DFT results

We ran HISS on H_i in a-Ga2O3 (180-atom cell, configuration 5) (remark: a learned potential made the glass; the activation energy is too high, to judge by measurements) and found that its long-range E_m from the lowest-energy site in the +1 charge state is 1.43 eV.